Simulation summary

When Nb2Sr2O5 [P4/mmm, #123] is calculated with r2SCAN, the ωp,mid/ωp,max (principal values) is 0.71, the average interband ε2 from 800 to 2500 nm is 18.5, the volume-normalized absorption cross-section of a small spherical particle in water, averaged over λ = 700–1350 nm is 18.7 μm² per μm³ and the volume-normalized absorption cross-section of a small spherical particle in water, averaged over λ = 400–700 nm is 36.4 μm² per μm³.

We ran PBEsol on Zn2AuIr3Sc2 [P4/mmm, #123] and found that its ΔHf is -0.62 eV/atom.

When rock-salt cadmium monosulfide is calculated with a calculation of effective masses (r2SCAN on HSE06's structure, without spin-orbit coupling), the mh* along the lightest direction is 0.52 m_e, the hole effective mass in the heaviest direction is 0.52 m_e, the energy separation between the highest and second-highest valence bands at the VBM k-point is 0.00 eV, the smallest vertical gap to the next band up among states near the conduction band edge is 5.00 eV and the minimum vertical separation between the two highest valence bands near the VBM (r2SCAN) is 0.00 eV. When CdS (phase not stated) is measured, the hole mass is 0.8 m_e (weighted average).

When Bi4O7 [P21] is calculated with r2SCAN, of the electrons alone, at long wavelengths, the double refraction is 0.198 and the index of refraction (n) is 2.588.

We ran r2SCAN on Th2IrC2 [I4/mmm] and found that its width of the photon-energy interval showing hyperbolic behaviour is 0.00 eV, its chroma is 5, its lightness index L* is 74, its color coordinate a* is 2, its colour coordinate b* is 5 and its plasma energy (minimum over polarisation directions) is 2.80 eV.

When CdBiAgSe3 [Imm2, #44] is calculated with r2SCAN+rVV10, the calculated E_gap is 0.35 eV.

When SnCdK [P63/mmc, #194] is calculated with r2SCAN+rVV10, the ΔHf is -0.14 eV/atom.

We ran HSE06 on Re2SnO9 [C2/c, #15] and found that its calculated direct gap Eg^dir is 4.39 eV.

We ran r2SCAN+rVV10 on Rb3AuPb4 [P-4m2] and found that its density ρ is 6.45 g cm⁻³, its energy above the lowest-energy combination of other phases is 34 meV per atom and its D(EF) is 0.09 per eV per atom.

When Hf2TiSb [I-4] is calculated with r2SCAN, the vF (rms) is 1.49 10⁵ m/s.

When PbIn2Zr2S4 [P-3m1] is calculated with PBEsol, the ΔHf is -1.04 eV/atom.

When ZnPtSc [Pnma, #62] is calculated with r2SCAN+rVV10, the net spin moment is 0.00 Bohr magnetons per atom.